Sc3Ru3Ge2B [P-62m], Mössbauer hyperfine parameters of 99Ru | r2SCAN meta-GGA | Ru Mössbauer isomer shift with respect to ruthenium metal -0.30 mm/s | nuclear quadrupole coupling constant of ruthenium 0.38 mm/s | main component Vzz of the EFG tensor at Ru 4.89 ×10²¹ V/m² | asymmetry parameter of the electric field gradient at Ru 0.75
Ba3InRuIrO9 [P63mc], 99Ru Mössbauer spectrum | r2SCAN meta-GGA | Ru Mössbauer isomer shift with respect to ruthenium metal -0.03 mm/s | nuclear quadrupole coupling constant of ruthenium 0.21 mm/s | main component Vzz of the EFG tensor at Ru 2.74 ×10²¹ V/m² | asymmetry parameter of the electric field gradient at Ru 0.12
YMg2Ru [Cmcm], Mössbauer hyperfine parameters of 99Ru | r2SCAN meta-GGA | Ru Mössbauer isomer shift with respect to ruthenium metal 0.02 mm/s | nuclear quadrupole coupling constant of ruthenium 0.43 mm/s | main component Vzz of the EFG tensor at Ru 5.53 ×10²¹ V/m² | asymmetry parameter of the electric field gradient at Ru 0.72
Mn2RuPt9 [P4/mmm], Mössbauer hyperfine parameters of 99Ru | r2SCAN meta-GGA | Ru Mössbauer isomer shift with respect to ruthenium metal -0.43 mm/s | nuclear quadrupole coupling constant of ruthenium 0.12 mm/s | main component Vzz of the EFG tensor at Ru 1.61 ×10²¹ V/m² | asymmetry parameter of the electric field gradient at Ru 0.00